Crystal	Symmetry	Method	Calculated min. direct gap [eV]
CsAsS2	R-3m	HSE06	2.241
InGaBAs3	Imm2	HSEsol	0.672